Calculated properties

At the CHGNet 0.3.0 (machine-learned potential) level, Pb4CdSTe4 (#166) (pressure: 6 GPa) shows a lowest zone-centre optic mode frequency (negative when imaginary) of 23.59 cm-1. At the rVV10 level, Zr2Sn2PtS10 (P-3m1) shows a lowest zone-centre optic mode frequency (negative when imaginary) of 15.65 cm-1.